Computed values

rev-vdW-DF2//r²SCAN+rVV10 gives MoCl5 adsorbed on a full inhibitor layer of trichloro(propyl)silane (bound by Si(nPr)Cl3 → SiC3H7Cl2* + Cl*; 1.7 per nm²) on bare TiN(100) (1.78 nm² cell) (remark: not checked against measurements) an adsorption energy for molecular (undissociated) adsorption, negative if favorable of -2.69 eV.
HSE06-D3(BJ)//r²SCAN+rVV10 gives MoCl5 adsorbed on surface-hydroxylated (-111)-oriented monoclinic HfO2 carrying 2.3 terminally bound and 2.3 bridged OH per nm² (1.31 nm² cell) (remark: not checked against measurements; includes a rearrangement of the surface) an adsorption energy for molecular (undissociated) adsorption, negative if favorable of -3.59 eV.
optB88-vdW//r²SCAN+rVV10 gives MoO2Cl2 adsorbed on a full inhibitor layer of (dimethylamino)trimethylsilane (bound by SiMe3(NMe2) → SiC5H14N* + ½ H2; 1.9 per nm²), less one molecule per cell, on Cu (110), bare (1.08 nm² cell) (remark: not checked against measurements) an adsorption energy for molecular (undissociated) adsorption, negative if favorable of -2.01 eV.